Calculated properties

With r2SCAN meta-GGA, we obtain for an O vacancy holding one H in amorphous In-Ga-Zn oxide (In:Ga:Zn = 5:1:3) (mean over sites) (remark: a learned potential made the glass; not checked against measurements; in r2SCAN it would probably ionise first at some sites) a lowest elementary-step migration energy of metal-bound H to another metal, charge +1 of 1.77 eV and a min. single-hop energy barrier for hydroxyl formation from H bound to metal, charge state +1 of 1.25 eV.
With DD-PBE0, we obtain for an O vacancy holding one H in amorphous In-Zn oxide (In:Zn = 1:1) (mean over sites) (remark: a learned potential made the glass; not checked against measurements; only 9 of 21 sites gave a value; in r2SCAN it would probably ionise first at some sites) a lowest elementary-step migration energy of metal-bound H to another metal, charge +1 of 1.39 eV.